DFT results

AgGa$_{2}$ (I4/mcm) by r2SCAN -> mean net atomic charge of Ag from Bader analysis -0.40 e, mean net atomic charge of Ga from Bader analysis 0.20 e
tetragonal Ta₄ZnB (P4/mcc, #124) by r2SCAN -> mean net atomic charge of Ta from Bader analysis 0.61 e, mean net atomic charge of Zn from Bader analysis -0.89 e, mean net atomic charge of B from Bader analysis -1.56 e
NaLa(SeO$_{3}$)$_{2}$ (P2$_{1}$/c) by r2SCAN -> mean net atomic charge of Na from Bader analysis 0.90 e, mean net atomic charge of La from Bader analysis 2.30 e, mean net atomic charge of Se from Bader analysis 2.01 e, mean net atomic charge of O from Bader analysis -1.20 e
LaMg$_{4}$ (Immm) by r2SCAN -> mean net atomic charge of La from Bader analysis 0.56 e, mean net atomic charge of Mg from Bader analysis -0.07 e
C$_{18}$H$_{9}$BBrF$_{2}$N$_{3}$ (P$\bar{1}$) by r2SCAN+rVV10 -> mean net atomic charge of C from Bader analysis 0.16 e, mean net atomic charge of H from Bader analysis 0.10 e, mean net atomic charge of B from Bader analysis 2.43 e, mean net atomic charge of N from Bader analysis -1.45 e, mean net atomic charge of Br from Bader analysis -0.07 e, mean net atomic charge of F from Bader analysis -0.86 e
RbCdIn6 (P4/mmm) by r2SCAN -> mean net atomic charge of Rb from Bader analysis 0.73 e, mean net atomic charge of Cd from Bader analysis -0.22 e, mean net atomic charge of In from Bader analysis -0.09 e
Mg$_{3}$Au$_{2}$Ge (P4/mmm) by r2SCAN -> mean net atomic charge of Mg from Bader analysis 1.61 e, mean net atomic charge of Au from Bader analysis -1.70 e, mean net atomic charge of Ge from Bader analysis -1.43 e
Hf$_{2}$PtGe$_{2}$ (C2/m) by r2SCAN -> mean net atomic charge of Hf from Bader analysis 1.57 e, mean net atomic charge of Pt from Bader analysis -1.62 e, mean net atomic charge of Ge from Bader analysis -0.76 e
Pt$_{2}$InGa (Pmmn) by r2SCAN -> mean net atomic charge of Pt from Bader analysis -0.85 e, mean net atomic charge of In from Bader analysis 0.89 e, mean net atomic charge of Ga from Bader analysis 0.81 e
Rb$_{2}$K$_{5}$Au$_{3}$O$_{2}$ (I4/mmm) by r2SCAN -> mean net atomic charge of Rb from Bader analysis 0.78 e, mean net atomic charge of K from Bader analysis 0.78 e, mean net atomic charge of Au from Bader analysis -0.83 e, mean net atomic charge of O from Bader analysis -1.48 e
RbNaCoBr4 (P21/m) by r2SCAN+U+rVV10 -> mean net atomic charge of Rb from Bader analysis 0.86 e, mean net atomic charge of Na from Bader analysis 0.89 e, mean net atomic charge of Co from Bader analysis 1.06 e, mean net atomic charge of Br from Bader analysis -0.70 e
RhNb$_{3}$(PO$_{4}$)$_{6}$ (R3) by r2SCAN -> mean net atomic charge of Rh from Bader analysis 1.64 e, mean net atomic charge of Nb from Bader analysis 3.03 e, mean net atomic charge of P from Bader analysis 3.91 e, mean net atomic charge of O from Bader analysis -1.42 e
InSbCl$_{6}$ (P3) by r2SCAN+rVV10 -> mean net atomic charge of In from Bader analysis 1.74 e, mean net atomic charge of Sb from Bader analysis 1.69 e, mean net atomic charge of Cl from Bader analysis -0.57 e
K$_{3}$In$_{2}$I$_{5}$ (C2/m) by r2SCAN+rVV10 -> mean net atomic charge of K from Bader analysis 0.82 e, mean net atomic charge of In from Bader analysis 0.63 e, mean net atomic charge of I from Bader analysis -0.75 e
TaNb$_{6}$Rh$_{2}$ (C2/m) by r2SCAN -> mean net atomic charge of Ta from Bader analysis 0.57 e, mean net atomic charge of Nb from Bader analysis 0.37 e, mean net atomic charge of Rh from Bader analysis -1.40 e
Cs$_{4}$Np$_{3}$Si$_{4}$O$_{17}$ (C2/m) by r2SCAN+U -> mean net atomic charge of Cs from Bader analysis 0.89 e, mean net atomic charge of Np from Bader analysis 2.76 e, mean net atomic charge of Si from Bader analysis 3.31 e, mean net atomic charge of O from Bader analysis -1.48 e